Simulation summary

crystal & symmetry & system & method & remark & surface energy σ [J m-2] \\
\hline
Be₂Si₉S₂₀(100) surface & P4̄2m & - & r²SCAN & - & 0.1 \\
Cs₄HgCdSn₂(131̄) surface & C2/m & - & r²SCAN+rVV10 & perhaps lowered by a distortion & 0.4 \\
CaNi₂O₄(010) surface & P2₁/m & - & r²SCAN & - & 0.7 \\
CsGa5Sb6 & Pnn2 & (010) surface & r²SCAN+rVV10 & - & 0.2 \\